Compound & Space group & Case & Theory & Remark & Result \\
\hline
GeSi5N8 & I-4 & neutral Ge-on-Si antisite (site 2 of 2), 28-atom cell & DFT-PBE & - & calculated largest eigenvalue gap in the neighborhood of the Fermi level 3.549 eV; calculated ε(lowest unoccupied) − ε(highest occupied) 3.549 eV \\
HgZnSeTe & R3m & - & r2SCAN+D3(BJ) & - & volume 28.5 Å³ per atom \\
rhombohedral B$_{2}$NP & R3m & neutral vacancy on the P sublattice (V$_{P}$), supercell of 52 atoms & DFT-PBEsol & doubtful & total spin moment per cell 0.999 μB \\
orthorhombic PtPdZn$_{2}$ (010) surface & Cmcm & 8.1-Å-thick slab & DFT-PBE & doubtful: it includes the strain energy of another functional's geometry & specific surface energy 1.33 J m-2 \\
tetragonal KLiTe & P4/nmm & Ni atom occupying a Li lattice site (Ni$_{Li}$), 1-in-8 doping, with +1.5% equibiaxial strain parallel to (001) & DFT-PBEsol & - & ΔE$_{sub}$ 2.73 eV \\
Sc2Sb2SeTe5 & Cm & Sn substituting for Sc (next to 1 Sb, 1 Sc and 7 Te), 1 in 6 & DFT-PBEsol & - & lattice constant a 14.53 Å; lattice parameter b 3.999 Å; c lattice constant 9.643 Å; avg. dopant–NN distance (9 neighbors) 3.285 Å; atomic volume change ΔΩ/Ω$_{0}$ 3.657 % \\
tetragonal SrCuMnAs$_{2}$ & I-4m2 & - & DFT-PBEsol & - & volume 19.3 Å³ per atom \\
orthorhombic ordered Zr$_{0.5}$Ti$_{0.5}$Si (100) surface & Pmn2$_{1}$ & 3.7-Å-thick slab & DFT-PBEsol & - & specific surface energy 2.13 J m-2 \\